When mohite (Cu$_{2}$SnS$_{3}$) is calculated with PBE+D3, the calculated largest spacing between adjacent energy levels near the Fermi level is 0.390 eV and the calculated occupied-unoccupied gap is 0.063 eV. We ran PBE+D3(BJ) on a neutral H interstitial in GaAl2PAs2 (Pm) (24-atom cell) and found that its calculated largest spacing between adjacent energy levels near the Fermi level is 0.950 eV and its calculated occupied-unoccupied gap is 0.000 eV. When a neutral sulfur vacancy (site 4 of 6) in ordered Hg$_{0.5}$Zn$_{0.5}$S (Cm) (supercell size: 36 atoms) is calculated with HSE06+D3(BJ), the calculated largest spacing between adjacent energy levels near the Fermi level is 2.078 eV and the calculated occupied-unoccupied gap is 2.078 eV. We ran HSE06@PBE on ordered Sn$_{0.5}$Ge$_{0.5}$O$_{2}$ (Pnc2) and found that its calculated largest spacing between adjacent energy levels near the Fermi level is 3.113 eV and its calculated occupied-unoccupied gap is 3.113 eV. We ran SCAN on 4H-ZnS and found that its calculated largest spacing between adjacent energy levels near the Fermi level is 2.543 eV and its calculated occupied-unoccupied gap is 2.543 eV. Experimentally, it has a band gap of 3.85 eV (4H). When ordered Ge$_{0.125}$Si$_{0.875}$ (C2/m) is calculated with PBEsol, the calculated largest spacing between adjacent energy levels near the Fermi level is 0.529 eV and the calculated occupied-unoccupied gap is 0.529 eV. When Al$_{8}$P$_{4}$Sb$_{3}$As (R3m) is calculated with HSE06, the calculated largest spacing between adjacent energy levels near the Fermi level is 1.236 eV and the calculated occupied-unoccupied gap is 1.236 eV. We ran r2SCAN on substitutional chlorine on the iodine site (5-fold site) in Cs$_{2}$Nb$_{2}$I$_{3}$Br$_{3}$ (Amm2) (1/9 substitution) and found that its calculated largest spacing between adjacent energy levels near the Fermi level is 0.918 eV and its calculated occupied-unoccupied gap is 0.918 eV. We ran PBE on a neutral selenium-on-sulfur antisite defect (site 1 of 3) in a sheet of HfSSe (supercell size: 27 atoms) and found that its calculated largest spacing between adjacent energy levels near the Fermi level is 0.833 eV and its calculated occupied-unoccupied gap is 0.833 eV. We ran revTPSS on a neutral Mn vacancy in pyrophanite (MnTiO3) (R-3) (40-atom cell) and found that its calculated largest spacing between adjacent energy levels near the Fermi level is 0.975 eV and its calculated occupied-unoccupied gap is 0.000 eV. When a neutral In-on-Al antisite in In2ScAlO6 (P-6m2) (40-atom cell) is calculated with HSE03, the calculated largest spacing between adjacent energy levels near the Fermi level is 3.470 eV and the calculated occupied-unoccupied gap is 3.470 eV. When cubic Li$_{3}$Bi is calculated with LDA, the calculated largest spacing between adjacent energy levels near the Fermi level is 0.444 eV and the calculated occupied-unoccupied gap is 0.444 eV. In the lab, Li3Bi (Fm-3m) shows a band gap of 0.7 eV (thermal gap). We ran revTPSS on ScAl$_{5}$N$_{6}$ (Cm) and found that its calculated largest spacing between adjacent energy levels near the Fermi level is 3.836 eV and its calculated occupied-unoccupied gap is 3.836 eV. We ran r2SCAN on GeBi$_{2}$Sb$_{2}$Te$_{7}$ (P3m1) and found that its calculated largest spacing between adjacent energy levels near the Fermi level is 0.352 eV and its calculated occupied-unoccupied gap is 0.352 eV. We ran HSE06 on WMoSe2Te2 (P3m1) and found that its calculated largest spacing between adjacent energy levels near the Fermi level is 1.049 eV and its calculated occupied-unoccupied gap is 1.049 eV. We ran r²SCAN+rVV10 on substitutional cadmium on the aluminum site in LaYAl$_{2}$O$_{6}$ (R32) (1/8 substitution) and found that its calculated largest spacing between adjacent energy levels near the Fermi level is 4.831 eV and its calculated occupied-unoccupied gap is 0.000 eV.